Calculated properties

According to PBEsol, the (110) face of Sc₄RhIn (F4̄3m) has a surface energy per unit area of 1.44 J m⁻². According to r2SCAN+rVV10, the (211) face of alpha-LiBi has a surface energy per unit area of 0.55 J m⁻². At the r2SCAN+rVV10 level, the (310) face of ordered In₀.₇₅Ga₀.₂₅Te (I4̄2m) shows a surface energy per unit area of 0.30 J m⁻². According to r2SCAN, the (11-1) surface of CuMg2InSe4 (Cm) has a surface energy per unit area of 0.43 J m⁻². At the r2SCAN level, the (011̄5) face of KBaYB₆O₁₂ (R3) shows a surface energy per unit area of 0.43 J m⁻². According to r2SCAN+rVV10, the (151) face of BWO (Aea2) has a surface energy per unit area of 1.07 J m⁻². According to r2SCAN+rVV10, the (201̄) face of La₄Cu₂O (C2/m) has a surface energy per unit area of 0.86 J m⁻². According to r2SCAN, the (221) face of Nb₃In (Pm3̄n) has a surface energy per unit area of 2.08 J m⁻².